Calculated properties

Task: estimate the DFT-HSE06 result for Tl3Sc2CrTe6 (C2/m).
Answer: calculated bandgap 0.00 eV

Task: estimate the r²SCAN+rVV10 result for Ca7TeBr12 (R-3).
Answer: calculated bandgap 4.26 eV

Q: What does DFT-HSE06 give for Rb2KLaCl6 (P21/c)?
A: The calculated bandgap is 6.88 eV.

Task: estimate the DFT-HSE06 result for BiScTe3 (R3m).
Answer: calculated bandgap 1.29 eV

Q: What does DFT-HSE06 give for DyTiO3Cl (C2/m) (remark: 4f levels left out)?
A: The calculated bandgap is 4.92 eV.

Q: What does DFT-HSE06 give for SrCeAsP (R3m)?
A: The calculated bandgap is 1.12 eV.

Task: estimate the DFT-r2SCAN result for LiCa2CuH6 (Fm-3m).
Answer: calculated bandgap 0.48 eV

Task: estimate the DFT-HSE06 result for Zr2Cr3Fe (Amm2).
Answer: calculated bandgap 0.00 eV

Q: What does DFT-HSE06 give for C42H30N2O2 (P-1)?
A: The calculated bandgap is 2.65 eV.

Q: What does DFT-HSE06 give for Na4NiMn3S8 (R-3m)?
A: The calculated bandgap is 0.00 eV.

Task: estimate the DFT-r2SCAN result for NbFeB4 (P6/mmm).
Answer: calculated bandgap 0.00 eV

Task: estimate the DFT-r2SCAN result for ZrRh2 (C2/m).
Answer: calculated bandgap 0.00 eV

Task: estimate the DFT-r2SCAN result for Ca2N2Se (P-1).
Answer: calculated bandgap 0.76 eV

Task: estimate the DFT-r2SCAN result for HfTi5Pt6 (Cmmm).
Answer: calculated bandgap 0.00 eV

Q: What does DFT-HSE06 give for RbGe2N3 (Cmc21)?
A: The calculated bandgap is 2.75 eV.

Task: estimate the DFT-HSE06 result for Ba2YFeO6 (Fm-3m).
Answer: calculated bandgap 1.99 eV